LuMnSi2 (C2/m) / r2SCAN meta-GGA / G 62 GPa / elastic modulus (E) 154 GPa
NpHfC2 (R-3m) / r2SCAN meta-GGA / G 121 GPa / elastic modulus (E) 299 GPa